At the r²SCAN level, Y-site Ge (Ge_{Y}) in cubic yttria (on Y bonded to 6 O at 2.28 Å on average, magnetization 0 μB per cell at charge -1 and 1 μB per cell at charge -2, not the lowest-energy form at charge -1) shows a mass-weighted displacement ΔQ between the charge states (-1/-2) of 6.08 amu^½ Å and a largest displacement of an atom between the charge states (-1/-2) of 0.65 Å.
According to HISS, C-site S paired with a vacant Si site (S_{C}–Va_{Si}) in 4H-silicon carbide (#186) (on a hexagonal C lattice site and a quasi-cubic Si lattice site, total spin moment 2 μB in the 0 charge state and 1 μB in the -1 charge state) (remark: the spin is unsure) has a mass-weighted displacement ΔQ between the charge states (0/-1) of 0.82 amu^½ Å and a largest displacement of an atom between the charge states (0/-1) of 0.08 Å.